First-principles data

MgNa₂F₄ [I4/mmm, No. 139]
functional: HSE06@PBE
theoretical smallest valence-to-conduction band gap at the same k-point: 8.286 eV

patronite vanadium tetrasulphide [C2/c, No. 15]
functional: r²SCAN+D3(BJ)
theoretical smallest valence-to-conduction band gap at the same k-point: 1.086 eV
lab value: band gap = 1.0 eV (approximate)

GaScN₂ [R-3m, No. 166]
functional: PET-OMat-S (machine-learned potential)
cell volume per atom: 10.7 Å^3/atom

C₅Si₇ [Cm, No. 8]
functional: PET-OMat-S (machine-learned potential)
cell volume per atom: 12.7 Å^3/atom

Ti₃HfSe₅O₃ [Pmm2, No. 25], in the HfTa₃Se₅O₃ lattice
functional: DFT-PBEsol
electronic DOS in a window of about ±0.4 eV centered on the Fermi energy: 0.294 states/eV per atom

B4N3As [Pmm2], on the lattice of B4N3P
functional: DFT-PBEsol
electronic DOS in a window of about ±0.2 eV centered on the Fermi energy: 0.041 states/eV per atom

Nb (columbium), -1% (001) biaxial strain
functional: MEAM (force field)
elastic strain energy: 2.556 meV/atom
average in-plane stress (tensile positive): -2.271 GPa

SnGe3Se4 [C2/m], +1% biaxial strain in the (001) plane, other dimensions held
functional: WC
theoretical electronic band gap: 0.00 eV